Calculated properties

crystal; functional; remark; result
a-Nb0.47Ge0.4Ti0.13Ox; r²SCAN+rVV10; a learned potential made the glass; "ρ 3.973 g/cm³; modulus of elasticity 59.1 GPa; cation coordination number (mean) 4.85; mean bond length 1.866 Å; formation energy E_f -2.46 eV per atom"
a-Ge–Te (11 at.% Ge and 89 at.% Te); r²SCAN+rVV10; a learned potential made the glass; "ρ 5.617 g/cm³; modulus of elasticity 19.0 GPa; mean coordination number ⟨r⟩ 2.41; mean bond length 2.781 Å; formation energy E_f 0.106 eV per atom"
amorphous zinc tin oxide (Zn0.72Sn0.28O1.28); r²SCAN+rVV10; a learned potential made the glass; "ρ 5.966 g/cm³; modulus of elasticity 105 GPa; cation coordination number (mean) 4.69; mean bond length 2.016 Å; formation energy E_f -1.63 eV per atom"
a-Ti0.55Ta0.45Ox; r²SCAN+rVV10; a learned potential made the glass; "ρ 5.894 g/cm³; modulus of elasticity 104 GPa; cation coordination number (mean) 5.59; mean bond length 1.949 Å; formation energy E_f -3.16 eV per atom"
a-Hf0.72Ba0.18Al0.1Ox; r²SCAN+rVV10; a learned potential made the glass; "ρ 7.869 g/cm³; modulus of elasticity 106 GPa; cation coordination number (mean) 6.22; mean bond length 2.236 Å; formation energy E_f -3.62 eV per atom"
amorphous Fe–Nb–B alloy (75 at.% Fe, 9 at.% Nb and 16 at.% B); r²SCAN; a learned potential made the glass; "ρ 7.555 g/cm³; mean coordination number ⟨r⟩ 12.3; mean bond length 2.536 Å; formation energy E_f 0.0528 eV per atom"
amorphous Ni45Co31B24; r²SCAN; a learned potential made the glass; "ρ 8.262 g/cm³; mean coordination number ⟨r⟩ 11.9; mean bond length 2.366 Å; formation energy E_f -0.0295 eV per atom"
a-Hf0.36Al0.32La0.32Ox; r²SCAN+rVV10; a learned potential made the glass; "ρ 6.581 g/cm³; modulus of elasticity 105 GPa; cation coordination number (mean) 5.83; mean bond length 2.174 Å; formation energy E_f -3.60 eV per atom"
a-Ge–S (43 at.% Ge and 57 at.% S); r²SCAN+rVV10; a learned potential made the glass; "ρ 3.316 g/cm³; modulus of elasticity 30.4 GPa; mean coordination number ⟨r⟩ 2.83; mean bond length 2.291 Å; formation energy E_f -0.218 eV per atom"
a-Hf0.56Y0.44Ox; r²SCAN+rVV10; a learned potential made the glass; "ρ 7.691 g/cm³; modulus of elasticity 130 GPa; cation coordination number (mean) 6.45; mean bond length 2.195 Å; formation energy E_f -3.80 eV per atom"
a-Al-Hf-Zr-O-N (cation ratio Al:Hf:Zr = 39:33:28, N/(N+O) = 0.05); r²SCAN+rVV10; a learned potential made the glass; "ρ 6.298 g/cm³; modulus of elasticity 160 GPa; cation coordination number (mean) 5.71; mean bond length 2.024 Å; formation energy E_f -3.41 eV per atom"
a-In0.35Sn0.3Al0.2Ga0.15Ox; r²SCAN+rVV10; a learned potential made the glass; "ρ 5.999 g/cm³; modulus of elasticity 129 GPa; cation coordination number (mean) 5.41; mean bond length 2.040 Å; formation energy E_f -2.08 eV per atom"